Simulation summary

RPBE run on 2H-molybdenum disulfide [P63/mmc], interstitial H atom (H_i), 2H polytype, lattice fixed to experiment, defect charge -1, point group Cs finished: bond length r(H–S) in the defect centre = 1.459 Å
HSE06 run on tungstenite (tungsten disulfide) [P63/mmc], interstitial H atom (H_i), 2H polytype, lattice fixed to experiment, defect charge -1, point group Cs finished: bond length r(H–S) in the defect centre = 1.455 Å